Computed values

Compound; Case; Method; Remark; Result
monoclinic (P21/c) HfO2 with Zr on 75% of the cation sites, with the dopants filling adjacent cation planes in turn, normal to the polar phase's a axis; stress-free, Zr24Hf8O64 cell; HSE06 on r2SCAN+rVV10 geometries; -; calculated band gap (counting any defect levels) 5.26 eV
lanthanum-doped monoclinic Hf0.5Zr0.5O2, S.G. P21/c, 6.25% cation-site doping, O-site vacancies 1.56% compensating and 3.12% uncompensated; stress-free, one quasi-random Hf15Zr15La2O61 cell; HSE; not checked against measurements; calculated band gap (counting any defect levels) 1.30 eV
HfO2:Ti (3.12 cat%) in the monoclinic P21/c phase; stress-free, one quasi-random Hf31TiO64 cell; r²SCAN; not checked against measurements; calculated band gap (counting any defect levels) 3.33 eV
anatase-phase TiO2 with 2 Ti replaced by La and 2 O replaced by F in a cell of 8 formula units; lowest arrangement found, stress-free, space group P-1; HSE06 on r2SCAN+rVV10 geometries; "not checked against measurements; the anatase cell is partly reconstructed"; calculated band gap 4.03 eV
bilayer α-In2Se3 with AbBcA BaCcB stacking (tetrahedral sides facing away from each other); at -1% biaxial strain, sites lettered from the bottom, anions in capitals; rev-vdW-DF2; "not checked against measurements; a layer's own planes slip at some shifts, so it may keep its form only by symmetry"; calculated band gap 0.51 eV
Gd-substituted wurtzite GaN (8.33% cation-site substitution); stress-free, one quasi-random Ga44Gd4N48 cell, lowest unconstrained path found for polarization reversal in 48 formula units; HSE06 on r2SCAN+rVV10 geometries; 4f levels left out; calculated band gap (at the transition state) 2.97 eV
Ge-doped antipolar orthorhombic Pbca Hf0.5Zr0.5O2 with 6.25% of the cation sites occupied by Ge; clamped to the polar phase's (001) plane at -2% biaxial strain, in its own lowest orientation, one quasi-random Hf15Zr15Ge2O64 cell; r²SCAN; not checked against measurements; calculated band gap (counting any defect levels) 4.02 eV
3-layer stack of H-MoTe2 in AbA CaC AcA stacking; sites lettered from the bottom, anions in capitals; optB86b-vdW; not checked against measurements; calculated band gap 0.89 eV
Sc/Nb co-doped tetragonal HfO2 (P42/nmc) with 6.25% Sc and 6.25% Nb on the cation sites; stress-free, one quasi-random Hf28Sc2Nb2O64 cell; HSE; "not checked against measurements; the tetragonal cell is distorted, and is tetragonal only on average"; calculated band gap (counting any defect levels) 4.99 eV
Gd,Ti-codoped polar orthorhombic (Pca2_1) Hf0.5Zr0.5O2 with Gd on 6.25% and Ti on 3.12% of the cation sites and compensating vacancies on 1.56% of the O sites; stress-free, one quasi-random Zr15Hf14Gd2TiO63 cell; GGA-PBEsol; "not checked against measurements; 4f levels left out"; calculated band gap (counting any defect levels) 2.73 eV
cubic zinc-blende Al0.67Sc0.33N with 2.08% of the cations substituted by In; stress-free, one quasi-random Al31Sc16InN48 cell; HSE06 on r2SCAN+rVV10 geometries; this method missed its lab check; calculated band gap (counting any defect levels) 4.07 eV
cubic zinc-blende Al0.83Sc0.17N with 12.5% of the cations substituted by La; stress-free, one quasi-random Al34Sc8La6N48 cell; GGA-PBEsol; the same calculation in HSE06 missed its lab check; calculated band gap (counting any defect levels) 2.11 eV
P21/c monoclinic ZrO2 with 6.25% Y and 3.12% Ge cation-site substitution and 1.56% compensating O-site vacancies; stress-free, one quasi-random Zr29Y2GeO63 cell; GGA-PBEsol; not checked against measurements; calculated band gap (counting any defect levels) 3.51 eV
rutile-structured TiO2; (001) film strained 25% of the way to the lattice of IrO2, space group P42/mnm; G0W0@PBEsol on r2SCAN+rVV10 geometries; not checked against measurements; calculated band gap 3.57 eV
bilayer of H-WSTe (S-W-Te from the bottom) on MoSe2 in AbA BcB stacking; sites lettered from the bottom, anions in capitals, strained to a common lattice; HSE06 on r2SCAN+rVV10 geometries; not checked against measurements; calculated band gap 1.14 eV
t-ZrO2 (P42/nmc); clamped to the polar phase's (111) plane at -3% biaxial strain, in its own lowest orientation; GGA-PBEsol; "not checked against measurements; the tetragonal cell is distorted, and is tetragonal only on average"; calculated band gap 4.19 eV